Simulation summary

crystal & space group & functional & result \\
\hline
CoRh3Ir4 & C2/m & DFT (r2SCAN) & mean Bader charge (Co) 0.54 e; mean Bader charge (Rh) 0.04 e; mean Bader charge (Ir) -0.17 e \\
VCrFe6 & Pm-3 & DFT (r2SCAN) & mean Bader charge (V) 0.77 e; mean Bader charge (Cr) 0.42 e; mean Bader charge (Fe) -0.20 e \\
Pd$_4$Bi & Imma & DFT (r2SCAN) & mean Bader charge (Pd) -0.17 e; mean Bader charge (Bi) 0.69 e \\
Ba3Ag2Sn3 & Cmcm & DFT (r2SCAN) & mean Bader charge (Ba) 1.25 e; mean Bader charge (Ag) -0.59 e; mean Bader charge (Sn) -0.86 e \\
Cu2NiF5 & Cmcm & r²SCAN+U & mean Bader charge (Cu) 1.13 e; mean Bader charge (Ni) 1.49 e; mean Bader charge (F) -0.75 e \\
YSc$_5$P$_6$ & C2/m & DFT (r2SCAN) & mean Bader charge (Y) 1.82 e; mean Bader charge (Sc) 1.72 e; mean Bader charge (P) -1.74 e \\
Ba$_5$Sb$_2$AsO & Cmc2$_1$ & r²SCAN+rVV10 & mean Bader charge (Ba) 1.29 e; mean Bader charge (Sb) -1.71 e; mean Bader charge (As) -1.59 e; mean Bader charge (O) -1.46 e \\
KBiPo$_2$ & R$\bar{3}$m & r²SCAN+rVV10 & mean Bader charge (K) 0.77 e; mean Bader charge (Bi) 0.71 e; mean Bader charge (Po) -0.74 e \\